RbNbI2Cl4 (P-1); DFT-PBEsol (remark: doubtful: the cell and its end members may not have kept one structure); energy relative to the composition-weighted average of RbNbCl$_{6}$ and RbNbI$_{6}$ in their R-3 forms: 12.35 meV per atom